Simulation summary

crystal & functional & d_min(N–Co), adsorbate N to surface Co [angstrom] & length of the longest C-N bond within the adsorbed species [angstrom] & nitrogen–nitrogen bond length in the adsorbate [angstrom] \\
\hline
(CH3)2NNH2 on Co(0001) & rev-vdW-DF2 & 2.06 & 1.48 & 1.49 \\